First-principles data

With HSE06 on r2SCAN geometries, we obtain for an O atom (bonded to 1 In and 3 Zn; 3.80 Å from the defect) at an O vacancy (charge 0; the missing O was bonded to 2 In and 1 Zn; nearest metals Zn at 1.2 Å, In at 1.9 Å, In at 2.1 Å, Zn at 3.2 Å and Zn at 3.4 Å) in amorphous indium-zinc oxide (1:3 In:Zn) (remark: such values missed their lab check; a learned potential made the glass; the sign means little, as η is near 1) a quadrupole coupling C_Q of ¹⁷O of 1.47 MHz.

Calculations on an O atom (bonded to 1 In, 1 Ga and 1 Zn; 3.92 Å from the defect) at an O vacancy holding two H (charge 0; as two H on metals; the missing O was bonded to 2 In, 1 Ga and 1 Zn; nearest metals Zn at 2.1 Å, In at 2.2 Å, Ga at 2.3 Å, In at 2.4 Å and In at 3.3 Å) in amorphous 1:2:1 indium-gallium-zinc oxide with DFT-r2SCAN (remark: such values missed their lab check; a learned potential made the glass) yield a quadrupole coupling C_Q of ¹⁷O of 3.70 MHz and a field-gradient asymmetry η of 0.66.

Calculations on an O atom (bonded to 1 In, 1 Ga and 1 Zn at 1.82 to 2.13 Å) in amorphous 2:3:1 indium-gallium-zinc oxide (defect-free, quenched sample 5) with r2SCAN with semicore states (remark: such values missed their lab check; a learned potential made the glass) yield a quadrupole coupling C_Q of ¹⁷O of -4.17 MHz.

With HSE06 on r2SCAN geometries, we obtain for an O atom (bonded to 3 In and 1 Ga; to 2 In and 1 Ga without the defect; 3.60 Å from the defect) at an O vacancy with one H 2.3 Å away (charge -1; as H on metal; the missing O was bonded to 4 In; the metals nearest to the vacant site are Ga at 1.6 Å, In at 2.2 Å, In at 2.3 Å, In at 2.6 Å and In at 3.7 Å) in amorphous indium-gallium oxide (3:1 In:Ga) (remark: such values missed their lab check; a learned potential made the glass; it may ionize in a larger cell; metals trap two of the electrons, and in HSE06 such forms are almost never as stable as charge +1) a quadrupole coupling C_Q of ¹⁷O of -2.49 MHz.

With DFT-r2SCAN, we obtain for an O atom (bonded to 3 In; 3.41 Å from the defect) at an O vacancy holding one H (charge -1; as H on metal; the missing O was bonded to 2 In and 2 Zn; nearest metals Zn at 1.8 Å, Zn at 1.9 Å, In at 2.4 Å, In at 3.1 Å and Zn at 3.5 Å) in amorphous In-Ga-Zn oxide (In:Ga:Zn = 2:1:3) (remark: such values missed their lab check; a learned potential made the glass; the structure isn't a minimum in HSE06; it may ionize in a larger cell; metals trap two of the electrons, and in HSE06 such forms are almost never as stable as charge +1) a quadrupole coupling C_Q of ¹⁷O of 4.60 MHz and a field-gradient asymmetry η of 0.60.

With HSE06 on r2SCAN geometries, we obtain for an O atom (bonded to 4 Zn; 3.14 Å from the defect) at an O vacancy (charge 0; the missing O was bonded to 1 Ga and 2 Zn; nearest metals Zn at 1.6 Å, Zn at 1.6 Å, Ga at 2.4 Å, Zn at 2.7 Å and Zn at 2.8 Å) in amorphous Ga-Zn oxide (Ga:Zn = 1:5) (remark: such values missed their lab check; a learned potential made the glass) a quadrupole coupling C_Q of ¹⁷O of -2.40 MHz.

With r2SCAN with semicore states, we obtain for an O atom (bonded to 1 In and 2 Ga at 1.91 to 2.12 Å) in amorphous In-Ga-Zn oxide (In:Ga:Zn = 1:4:1) (defect-free, quenched sample 8) (remark: such values missed their lab check; a learned potential made the glass) a quadrupole coupling C_Q of ¹⁷O of 3.62 MHz.

Calculations on an O atom (bonded to 3 Ga; 2.64 Å from the defect) at an O vacancy (charge 0; the missing O was bonded to 2 In and 2 Ga; nearest metals Ga at 1.5 Å, In at 1.8 Å, In at 2.2 Å, Ga at 2.5 Å and Ga at 3.7 Å) in amorphous In-Ga oxide (In:Ga = 1:2) with LAK on r2SCAN geometries (remark: such values missed their lab check; a learned potential made the glass) yield a quadrupole coupling C_Q of ¹⁷O of 5.20 MHz.

Calculations on an O atom (bonded to 1 In and 3 Ga at 1.89 to 2.16 Å) in amorphous indium-gallium oxide (2:1 In:Ga) (defect-free, quenched sample 4) with r2SCAN with semicore states (remark: such values missed their lab check; a learned potential made the glass) yield a quadrupole coupling C_Q of ¹⁷O of 2.68 MHz.

With DFT-r2SCAN, we obtain for an O atom (bonded to 1 In and 2 Ga; 3.33 Å from the defect) at an O vacancy (charge 0; the missing O was bonded to 1 In and 2 Ga; nearest metals Ga at 1.4 Å, In at 1.7 Å, Ga at 2.6 Å, Ga at 3.5 Å and Ga at 3.5 Å) in amorphous indium-gallium oxide (1:5 In:Ga) (remark: such values missed their lab check; a learned potential made the glass; includes a lasting rearrangement of the glass) a quadrupole coupling C_Q of ¹⁷O of 5.95 MHz and a field-gradient asymmetry η of 0.21.

Calculations on an O atom (bonded to 3 In and 1 Zn; 3.40 Å from the defect) at an O vacancy with two H 4.3 Å away (charge 0; as two H on metals; the missing O was bonded to 4 In; the metals nearest to the vacant site are In at 2.2 Å, In at 2.7 Å, In at 2.7 Å, In at 2.9 Å and Zn at 3.0 Å) in amorphous indium-zinc oxide (1:2 In:Zn) with LAK on r2SCAN geometries (remark: such values missed their lab check; a learned potential made the glass; includes a lasting rearrangement of the glass) yield a quadrupole coupling C_Q of ¹⁷O of 2.02 MHz.

With HSE06 on r2SCAN geometries, we obtain for an O atom (bonded to 3 In and 1 Zn; 2.76 Å from the defect) at an O vacancy (charge +2; the missing O was bonded to 2 In and 2 Zn; nearest metals In at 2.4 Å, In at 2.7 Å, Zn at 2.7 Å, Zn at 2.7 Å and Zn at 2.7 Å) in amorphous indium-zinc oxide (1:1 In:Zn) (remark: such values missed their lab check; a learned potential made the glass) a quadrupole coupling C_Q of ¹⁷O of -3.92 MHz.

With HSE06 on r2SCAN geometries, we obtain for an O atom (bonded to 1 Ga and 3 Zn; 3.69 Å from the defect) at an O vacancy holding two H (charge 0; as two H on metals; the missing O was bonded to 1 Ga and 2 Zn; nearest metals Ga at 1.9 Å, Zn at 1.9 Å, Zn at 2.1 Å, Zn at 3.1 Å and Ga at 3.3 Å) in amorphous 1:1:2 indium-gallium-zinc oxide (remark: such values missed their lab check; a learned potential made the glass) a quadrupole coupling C_Q of ¹⁷O of 1.92 MHz.

Calculations on an O atom (bonded to 3 Ga; 3.46 Å from the defect) at interstitial H (charge -1; as a hydroxyl; nearest metals Ga at 2.4 Å, Zn at 2.5 Å, Zn at 2.7 Å, Ga at 3.2 Å and Ga at 3.2 Å) in amorphous gallium-zinc oxide (2:1 Ga:Zn) with HSE06 on r2SCAN geometries (remark: such values missed their lab check; a learned potential made the glass; metals trap two of the electrons) yield a quadrupole coupling C_Q of ¹⁷O of 5.41 MHz.

With LAK on r2SCAN geometries, we obtain for an O atom (bonded to 3 In and 1 Zn at 2.06 to 2.37 Å) in amorphous indium-zinc oxide (2:1 In:Zn) (defect-free, quenched sample 6) (remark: such values missed their lab check; a learned potential made the glass) a quadrupole coupling C_Q of ¹⁷O of 2.22 MHz.

Calculations on an O atom (bonded to 1 In, 1 Ga and 2 Zn; 2.83 Å from the defect) at an O vacancy (charge 0; the missing O was bonded to 1 In, 1 Ga and 2 Zn; nearest metals In at 1.7 Å, Zn at 1.9 Å, Zn at 2.2 Å, Ga at 2.6 Å and In at 3.6 Å) in amorphous 3:2:1 indium-gallium-zinc oxide with DFT-r2SCAN (remark: such values missed their lab check; a learned potential made the glass; includes a lasting rearrangement of the glass) yield a quadrupole coupling C_Q of ¹⁷O of -4.30 MHz and a field-gradient asymmetry η of 0.39.